{"formula": "gas-phase reaction ZrCp2Me2 + HF → ZrCp2MeF + CH4", "xc": "transition-state theory on ωB97M(2)//PBE0-D3(BJ)", "remark": "not checked against measurements; the reactants first form a complex; the barrier from the reactants' complex may be much higher", "log10(k′/s⁻¹), with k′ the pseudo-first-order rate constant at 100 Pa co-reactant and 200 °C": 2.7, "log10(k′/s⁻¹), with k′ the pseudo-first-order rate constant at 100 Pa co-reactant and 300 °C": 2.7, "log10(k′/s⁻¹), with k′ the pseudo-first-order rate constant at 100 Pa co-reactant and 400 °C": 2.6}
{"formula": "h-BN monolayer, free-standing, with a 21.8° tilt grain boundary of 5- and 7-membered rings with like-atom B-B bonds, and one Pb atom", "xc": "r²SCAN+rVV10", "remark": "not checked against measurements; assumes that the spin changes freely", "penetration barrier from above, relative to the landing site [eV]": 7.37, "permeation barrier through the sheet from the lower side, relative to the adsorption site where the atom lands [eV]": 7.36}
{"formula": "wurtzite gallium(III) nitride", "case": "interstitial hydrogen atom paired with interstitial nitrogen (H(i)–N(i)), charge +1, spin 1/2, about C1 symmetry, nucleus: Ga with 4 N at 1.95 to 1.97 Å, 2.91 Å from the atom with the most spin", "xc": "PBEsol on HSE06 geometries", "remark": "the isotropic part lacks core polarization", "⁶⁹Ga isotropic hyperfine coupling [MHz]": -9.18, "⁶⁹Ga anisotropic hyperfine parameter b (A∥ = a + 2b) [MHz]": 0.98}
{"formula": "additional magnesium atom in the amorphous Al2SiO5 matrix", "case": "EF = E_CBM − Eg/2", "xc": "HSE06 on r²SCAN geometries", "remark": "not checked against measurements; a learned potential made the glass", "ground-state charge state [e]": 2}
{"formula": "an O vacancy in amorphous InGaZnO4", "case": "168-atom sample no. 5, Fermi level at the conduction band minimum, against ½O2", "xc": "HSE06 hybrid DFT", "remark": "a learned potential made the glass; not checked against measurements; corrected for the glass's own relaxation", "E_f + Em (lowest formation energy, long-range migration barrier), q = +2 [eV]": 3.55}
{"formula": "Al2O3", "sg": "R-3c", "case": "corundum-type structure, in tension along [2-1-13], other stresses relaxed", "xc": "r2SCAN meta-GGA", "Al-O bond length (most elongated bond of this type) under a tensile strain of 10% [Å]": 2.327, "Al-O bond length (most elongated bond of this type) under a tensile strain of 10.6% [Å]": 2.376, "Al-O bond length (most elongated bond of this type) under a tensile strain of 11.2% [Å]": 2.430, "Al-O bond length (most elongated bond of this type) under a tensile strain of 12.5% [Å]": 2.496}
{"formula": "O vacancy in the vicinity of the a-Al2O3/a-ZrO2 interface", "case": "at a depth of 4.2 Å in amorphous Al2O3 from interface 2, 3-fold coordinated by Al", "xc": "TASK", "remark": "one site in one model; a metastable level in HSE06; includes a wider rearrangement of the stack; a lower structure may be missing; the same calculation in HSE06 missed its lab check", "(+2/+1) charge transition level above the VBM of amorphous ZrO2 [eV]": 4.58}
{"formula": "elementary step cyclo[C(C(C)(CH3))CHCC(C)CHCH]* + O* -> cyclo[C(C(C)(CH2))CHCC(C)CHCH]* + OH* on the Ru(10-11) surface", "xc": "rev-vdW-DF2", "remark": "this method missed its lab check", "E_act vs. separately adsorbed reactants [eV]": 1.63}